r2SCAN+rVV10 gives a free-standing (001) film of 6 cation layers cut from θ (C2/m) Al2O3 (indexed on a 11.8 × 2.9 × 5.6 Å cell, 2×1 cell, with 2 H2O taken up on each face per 34 Å² cell) (remark: not checked against measurements) a layer-averaged bond length for cation layer 1 (layer 1 outermost, both faces averaged) of 1.840 Å, a layer-averaged bond length for cation layer 2 (layer 1 outermost, both faces averaged) of 1.851 Å and a layer-averaged bond length for cation layer 3 (layer 1 outermost, both faces averaged) of 1.851 Å.

r2SCAN+rVV10 gives layered hexagonal (held flat) Al0.75Sc0.25N with La on 16.7% of the cation sites (clamped to the wurtzite phase's (0001) plane at +3% biaxial strain, one quasi-random Al28Sc12La8N48 cell) an ECN(N) of 3.4 and an average bond length of N of 1.970 Å.

r2SCAN gives Ta (space group Im$\bar{3}$m) (under uniaxial tension along [110], all other stress components relaxed) (remark: past the first instability in r2SCAN) a lateral strain normal to both the tensile axis and [001] at 10% elongation of -0.2 %, a lateral strain normal to both the tensile axis and [001] at 12.5% elongation of -0.1 %, a lateral strain normal to both the tensile axis and [001] at 15% elongation of -0.6 %, a lateral strain normal to both the tensile axis and [001] at 17.5% elongation of -1.3 %, a lateral strain normal to both the tensile axis and [001] at 20% elongation of -2.8 % and a lateral strain normal to both the tensile axis and [001] at 22.5% elongation of -3.0 %.

r2SCAN + a Boltzmann size-effect model predicts that Rh$_2$As (space group Fm$\bar{3}$m) (single-crystalline, specularity parameter p = 0, average over crystal orientations) (remark: not checked against measurements; its bulk resistivity comes from a calculation that missed its lab check) has a line resistivity at 295 K (5 nm CD, aspect ratio 1) of 24.0 μΩ cm, a line resistivity at 295 K (10 nm CD, aspect ratio 1) of 14.3 μΩ cm, a line resistivity at 295 K (20 nm CD, aspect ratio 1) of 9.28 μΩ cm and a line resistivity at 295 K (50 nm CD, aspect ratio 1) of 6.25 μΩ cm.

r2SCAN+rVV10 gives Si in place of Hf at the 180° domain wall on (110) in polar orthorhombic (Pca21) Hf0.5Zr0.5O2 (with the tetragonal pattern reversed and the polar layers in register, cations ordered in planes that alternate along c, charge 0, defect at (0.5, 0.5, 0) of the non-polar parent's cell, one defect per 74 Å² of wall, wall moving with oxygen crossing the cation plane) (remark: not checked against measurements; depends on the cell's width) an energy barrier for moving the defect-free domain wall over the same wall area of 0.245 eV.

r2SCAN+rVV10 gives antipolar orthorhombic Pbca ZrO$_2$ with a lead cation fraction of 6.25% and a compensating oxygen-vacancy concentration of 3.12% of O sites (cell and ions relaxed to zero stress, single Zr$_{30}$Pb$_2$O$_{62}$ SQS cell) a volume/cation of 33.98 Å³.

HSE06 gives $\mathrm{V_{In}}$ in InGaZnO$_4$ (space group P2/m) (cation-ordered structure, In site coordinated by 6 O, average distance 2.19 Å, total magnetic moment 1 μB for q = -2 and 0 μB for q = -3) (remark: such energies were too low in their lab check) a vertical transition energy for radiative electron capture, initial charge state -2 of 0.33 eV, a vertical absorption energy for exciting an electron from the defect at charge -3 to the conduction band of 2.45 eV, a vertical transition energy for radiative hole capture, initial charge state -3 of 0.57 eV and a Franck-Condon photoionization energy for hole release from charge -2 of 2.69 eV.

HSE06 gives interstitial H in a stack of amorphous SiO2 between Pt(111) electrodes (1.7 Å from the electrode's outer plane at interface 1, 9.9×10¹³ per cm²) (remark: one site in one model; run without spin) a number of electrons donated to the metal gate by the defect, Bader partitioning of 0.04 and an atoms-in-molecules (AIM) net charge on the hydrogen atom of 0.05 e.

r2SCAN predicts that $\mathrm{C_{i}}$ in Pt$_2$Al$_3$ (space group P$\bar{3}$m1) (remark: not checked against measurements) has a relative formation energy of C (most stable site = 0) under extreme Pt-rich conditions, at which a native defect forms at no energy cost of 0.00 eV, a relative formation energy of C (most stable site = 0) under extreme Al-rich conditions, at which a native defect forms at no energy cost of 1.69 eV and a formation energy above that of the most favorable C site, for chemical potentials at the middle of their allowed range of 0.39 eV.

B3LYP-D4/C-PCM with no outer waters gives aqueous [Co(C2H3N3)(OH)(H2O)4]²⁺ (octahedral, singlet, ligand bound by 1 ring N, protonated at ring N; ligand, in any protonation state: 1,2,4-triazole) an O–H bond length of the H with the most positive partial charge of 0.975 Å, a zero-point energy (ZPE) of 473.9 kJ/mol and a ligancy of Co of 6.

scalar-relativistic CCSD(T) gives a free pair of neutral silicon and silver atoms (energies in the center-of-mass system, collision at zero impact parameter, lowest state found) (remark: not checked against measurements) a turning-point distance for a collision energy of 3000 eV of 0.3641 Å.

rev-vdW-DF2//r2SCAN+rVV10 predicts that tricarbonyl(2,3-dimethylbutadiene)ruthenium adsorbed on a full inhibitor layer of acetylacetone (enol) (bound by Hacac → C5H7O2* + ½ H2; 2.7 per nm²), less one molecule per cell, on clean (111) facet of Cu (1.48 nm² surface unit cell) (remark: not checked against measurements; the inhibitors move aside, over an unknown barrier) has a molecular adsorption energy (negative if bound) of -0.81 eV.

r2SCAN+rVV10 gives the reaction Hf-O + H2 → Hf-H + H-O of one molecule with one Hf-O bond in HfSiO$_4$ glass (single representative site, initially r(Hf–O) = 2.06 Å, 6 O on the attacked Hf, 3 Hf on the leaving O, angles to the bond 111°/115°, final state (FS)) (remark: a learned potential made the glass; other bonds change too; the attacked bond doesn't fully break) a separation between the Hf under attack and the departing O of 2.23 Å, a Hf(attacked)–H(attacking, from the molecule) distance of 2.07 Å, an attacking hydrogen–transferred hydrogen separation of 2.30 Å and a distance between the leaving O and the transferred H of 0.99 Å.

transition-state theory with Eckart tunneling on PW6B95-D3(BJ)//ωB97X-D3(BJ) gives the gas-phase reaction HfI4 + Si(NH2)(OSiH3)3 → Hf(NHSi(OSiH3)3)I3 + HI (second reactant: a molecular model of an amino group on oxide; surface modeled: silicon oxynitride) (remark: not checked against measurements; the pair has a much lower bound form, so the molecule may stay on the site instead; another of the model's groups binds in the highest saddle, which may lie too low) a log₁₀[k$_∞$(100 °C)/(cm³ molec⁻¹ s⁻¹)] of -18.1, a log₁₀[k$_∞$(200 °C)/(cm³ molec⁻¹ s⁻¹)] of -17.9, a log₁₀[k$_∞$(300 °C)/(cm³ molec⁻¹ s⁻¹)] of -17.8 and a log₁₀[k$_∞$(400 °C)/(cm³ molec⁻¹ s⁻¹)] of -17.6.

r2SCAN predicts that (La, W)-codoped t-ZrO$_2$ (P42/nmc) with dopants on 6.25% and 3.12% of cation sites, respectively (cell and ions relaxed to zero stress, single Zr$_{29}$La$_2$WO$_{64}$ SQS cell) (remark: not checked against measurements) has a pseudocubic short-axis length of 5.135 Å, an intermediate edge length of the pseudocubic cell of 5.135 Å and a longest pseudocubic lattice parameter of 5.259 Å.

B2GP-PLYP-D3(BJ)//ωB97X-D3(BJ) predicts that the ionizing collision of an electron with a free Ni(O)H molecule producing NiO + H⁺ + 2e (remark: not checked against measurements; a ground state's spin is unsure; spin-contaminated) has an E$_{th}$ (thermochemical, 0 K) of 15.97 eV.